Computed values

[DFT (r2SCAN)] Hf6Sn2P (space group P-62m): density of states at the Fermi level = 0.34 per eV per atom
[DFT (r2SCAN)] LaRh3Bi (space group Imma): density of states at the Fermi level = 0.44 per eV per atom
[DFT (r2SCAN)] Nb2Ni3Ru3 (space group Pmmm): density of states at the Fermi level = 0.69 per eV per atom
[DFT (r2SCAN)] Sr2Ag4Sn3Ge (space group P-4m2): density of states at the Fermi level = 0.40 per eV per atom
[DFT (r2SCAN)] Ca2PdAu3Al4 (space group P-4m2): density of states at the Fermi level = 0.45 per eV per atom
[DFT (r2SCAN)] Nb2S3 (space group C2/m): density of states at the Fermi level = 0.36 per eV per atom
[DFT (r2SCAN)] LaAgIn6 (space group P4/mmm): density of states at the Fermi level = 0.28 per eV per atom
[r²SCAN+rVV10] CsKBaCdBi2 (space group Pmc21): density of states at the Fermi level = 0.008 per eV per atom
[DFT (r2SCAN)] La3Pd9PtB2 (space group P-3m1): density of states at the Fermi level = 0.31 per eV per atom
[DFT (r2SCAN)] Fe9Ge (space group C2/m): density of states at the Fermi level = 0.42 per eV per atom
[DFT (r2SCAN)] SnP2 (space group Pa-3): density of states at the Fermi level = 0.19 per eV per atom
[DFT (r2SCAN)] Fe3Ni3Pt2 (space group Pmmm): density of states at the Fermi level = 0.46 per eV per atom
[DFT (r2SCAN)] Y2Cu3Ga (space group Imm2): density of states at the Fermi level = 0.73 per eV per atom
[DFT (r2SCAN)] La2TaIr4Si3 (space group P-4m2): density of states at the Fermi level = 0.70 per eV per atom
[DFT (r2SCAN)] Sr2AgIn4Al3 (space group P-4m2): density of states at the Fermi level = 0.28 per eV per atom
[DFT (r2SCAN)] CaLaPd5Si2 (space group P4/mmm): density of states at the Fermi level = 0.42 per eV per atom